{"formula": "the gas-phase dissociative ionization e⁻ + TiOI2 → TiI2⁺ + O + 2 e⁻", "xc": "r2SCAN-D4//ωB97X-D3(BJ)", "remark": "not checked against measurements", "thermochemical onset at 0 K [eV]": 14.42}